Mo2ZnN [P63/mmc, #194] / LDA / heat of formation -0.3 eV atom⁻¹
Hf2TiV2Se10 [P-3m1, #164] / LDA / heat of formation -1.0 eV atom⁻¹
Y4Po3Te [Pm-3m] / HSE06 / heat of formation -1.2 eV atom⁻¹
Y6FeO12 [R-3, #148] / PBEsol / heat of formation -3.1 eV atom⁻¹
Ir2Ni4Al2C [P4/mmm, #123] / SCAN+rVV10 (remark: doubtful: it includes the strain energy of another functional's geometry) / heat of formation -0.4 eV atom⁻¹
C6H6GaIO2 [P-1] / r2SCAN (remark: doubtful: it includes the strain energy of another functional's geometry) / heat of formation -0.3 eV atom⁻¹
CuGeF6 [P-31c, #163] / SevenNet-0 (machine-learned potential) / heat of formation -2.0 eV atom⁻¹
NaAgGaAlO4 [C2, #5] / r2SCAN / heat of formation -2.1 eV atom⁻¹
La4LuZr3Bi2Sb2 [C2] / HSE06 (remark: doubtful: it includes the strain energy of another functional's geometry) / heat of formation -0.8 eV atom⁻¹
La2Au3Sn6 [I4mm, #107] / r2SCAN / heat of formation -0.5 eV atom⁻¹
VMo2O8 [P-3m1] / r2SCAN (remark: doubtful: it includes the strain energy of another functional's geometry) / heat of formation -2.2 eV atom⁻¹
Sc4MnPd2Zn [R-3m, #166] / r2SCAN+rVV10 / heat of formation -0.5 eV atom⁻¹